Computed values

Task: estimate the scalar-relativistic LDA result for the Mg–In pair (neutral atoms, isolated) (lowest electronic state obtained, classical binary collision, repulsive part of the potential only, energy in the centre-of-mass frame) (remark: not checked against measurements).
Answer: momentum-transfer cross section (at 100 eV) 3.68 Å², momentum-transfer cross section (at 300 eV) 2.23 Å², momentum-transfer cross section (at 1000 eV) 1.10 Å² and momentum-transfer cross section (at 3000 eV) 0.522 Å²

Task: estimate the r2SCAN+rVV10 result for Ta(NMe2)5 adsorbed on Si(111), with one CH3 on each top Si atom (adsorbed without dissociation, 0.87/nm²) (remark: not checked against measurements).
Answer: adsorption energy (negative if bound) -0.62 eV

Q: What does r2SCAN+rVV10 give for the reaction O-H* + SiMe3(NMe2) → O-SiMe2(NMe2)* + CH4 (first ligand exchange) on α-cristobalite SiO2(101) with 4.9 single silanols per nm² (1.63 nm² cell)?
A: The zero-point correction to the activation barrier (from the adsorbed state) is -0.02 eV, the zero-point correction to the transition-state energy (relative to the separated reactants) is -0.01 eV, the zero-point correction to the adsorption energy before reaction is 0.01 eV and the zero-point correction to the reaction energy (from the separated reactants to the separated products) is -0.03 eV.

Q: What does PBE0-D3(BJ)/SMD//B3LYP-D4 give for the aqueous cleavage of the Si-Si bond of Si(OSiH3)(SiH3)(OH)-SiH3 (a cluster model of silicon with oxygen) by HF2⁻ (3 additional explicit H₂O, etchant at 1 mol L⁻¹, associative reaction path) (remark: this method missed its lab check)?
A: The Gibbs energy of the product complex relative to the separated reactants (25 °C) is -87.0 kJ/mol.

Q: What does PBEsol + Boltzmann transport give for fcc Ca (Fm-3m)?
A: The phonon-limited resistivity at 295 K is 9.96 μΩ cm, the phonon-limited resistivity at 373 K is 12.5 μΩ cm and the phonon-limited resistivity at 673 K is 19.7 μΩ cm.

Task: estimate the DFT-r2SCAN result for an O atom (bonded to 4 In; 2.99 Å from the defect) at interstitial H (charge +1; as a hydroxyl; nearest metals In at 2.5 Å, In at 2.6 Å, In at 2.7 Å, In at 2.9 Å and In at 3.0 Å) in non-crystalline In-Zn oxide of metal composition In:Zn = 5:1 (remark: such values missed their lab check; a learned potential made the glass).
Answer: quadrupole coupling C_Q of ¹⁷O 2.28 MHz and field-gradient asymmetry η 0.69

Task: estimate the r2SCAN+rVV10+SOC result for substitutional defect Al_In in an unsupported InSe sheet one monolayer thick (remark: such values missed their lab check).
Answer: transition level above valence band (+2/+1) -0.95 eV, transition level below conduction band (+2/+1) 3.00 eV, transition level relative to the vacuum level (+2/+1) -7.19 eV, transition level above valence band (+1/0) -0.27 eV, transition level below conduction band (+1/0) 2.32 eV and transition level relative to the vacuum level (+1/0) -6.51 eV

Task: estimate the rev-vdW-DF2 with HSE06 band edges result for Zn(Cd) in wurtzite CdSe (atoms exchanged with reservoirs of the pure elements) (remark: not checked against measurements).
Answer: formation energy with Fermi level in mid gap -0.24 eV and most stable charge with Fermi level in mid gap 0.00 e

Task: estimate the r2SCAN ΔSCF on HSE06 geometries result for a Ga atom (bonded to 2 O at 1.82 to 1.88 Å and 2 As at 2.39 to 2.42 Å; 0.8 Å into the GaAs from the interface) in a stack of HfO2 on Ga-terminated GaAs(001) (remark: atoms' shifts narrowly missed their lab check; one small model of the interface).
Answer: core-level Ga 2p binding-energy shift (relative to the mean line inside the GaAs) 0.00 eV

Q: What does LAK + Boltzmann transport with a constant mean free path give for Th3P4-type La3Se4 (relaxed using the r2SCAN functional) (remark: not checked against measurements; without dispersion, so weakly bound layers or chains may lie too far apart)?
A: The transverse orbital magnetoresistance Δρ/ρ (averaged over three axes, with field times mean free path at 100 T nm) is 0.62 %, the transverse orbital magnetoresistance Δρ/ρ (averaged over three axes, with field times mean free path at 1000 T nm) is 19 %, the longitudinal orbital magnetoresistance Δρ/ρ (averaged over three axes, with field times mean free path at 100 T nm) is 0.41 % and the longitudinal orbital magnetoresistance Δρ/ρ (averaged over three axes, with field times mean free path at 1000 T nm) is 10 %.

Task: estimate the ωB97X-D3(BJ) result for an intermediate of the gas-phase reaction Hf(CH3O)(MeCp)2(CH3) + cyclo[NHSiH2NHSiH2] → Hf(NHSiH2NHSiH2OCH3)(MeCp)2(CH3) (singlet, with both the old and the new bonds; second reactant: a molecular model of a silazane ring of two Si; surface modeled: silicon nitride) (remark: a structure keeps a stray imaginary mode).
Answer: entropy at 298 K and 1 bar relative to the separated reactants -225.0 J/(mol K)

Task: estimate the scalar-relativistic r2SCAN result for the Cs–Re pair (neutral atoms, isolated) (energetically lowest electronic state obtained).
Answer: highest occupied orbital energy (0.4 Å apart) -3.60 eV, highest occupied orbital energy (0.45 Å apart) -5.74 eV, highest occupied orbital energy (0.5 Å apart) -5.81 eV, highest occupied orbital energy (0.6 Å apart) -2.51 eV, highest occupied orbital energy (0.7 Å apart) -3.21 eV and highest occupied orbital energy (0.8 Å apart) -4.46 eV

Q: What does DFT-PBEsol give for Ba-doped rutile TiO2 with 1 Ba replacing Ti and 2 interstitial H per 8 formula units (T = 0 K, single domain, strain fixed at the zero-stress geometry, most favorable configuration found, SG Cm, ideal rutile cell axes, a ≤ b) (remark: the same calculation in r2SCAN+rVV10 missed its lab check; the rutile cell is partly reconstructed; undoped rutile TiO2 comes out much too soft)?
A: The mean static permittivity is 36.2, the static permittivity along a is 35.1, the static permittivity along b is 38.7 and the static permittivity along c is 35.0.

Q: What does HSE06 (relaxed in HSE06) give for the nitrogen-on-oxygen substitutional defect in amorphous indium-gallium-zinc oxide (In:Ga:Zn molar ratio of 1:4:1) (site: O, original coordination: 2 Ga (1.81, 1.91 Å) + 1 In (2.12 Å), Fermi level: CBM, reference states: ½N2 and ½O2) (remark: a learned potential made the glass; not checked against measurements, and a related check on crystals missed; one site in one model)?
A: The formation energy (charge +1) is 5.62 eV, the formation energy (charge 0) is 4.65 eV and the formation energy (charge -1) is 3.43 eV.

Q: What does DFT-r2SCAN give for the 11 O atoms (those within 4 Å of the defect) at an O vacancy holding one H (charge +1; as H on metal; the missing O was bonded to 1 In and 2 Ga; nearest metals Ga at 1.7 Å, In at 2.2 Å, Ga at 2.4 Å, Ga at 2.7 Å and Ga at 3.5 Å) in non-crystalline In-Ga oxide of metal composition In:Ga = 3:1 (remark: not checked against measurements; a learned potential made the glass; without the cell's charged background, about 0.2 eV higher per unit of positive charge)?
A: The mean initial-state O 1s binding-energy shift (relative to the same atoms without the defect) is 0.17 eV.

Q: What does r2SCAN on r2SCAN+rVV10 geometries give for an In atom (in ClIn; bonded to Cl, and to 3 Cu of the surface) of reacted InCl3 (split into ClIn (on Cu) and 2 × Cl (on Cu)) on bare Cu(111) slab (at a coverage of 1.14/nm²) (remark: other products may be lower)?
A: The Bader charge of In (ground state) is 0.82 e, the Bader charge of In (with the core hole, counting its charge) is 0.79 e and the adsorbate's gain of Bader electrons with the core hole (which overstates the charge transfer) is 1.01.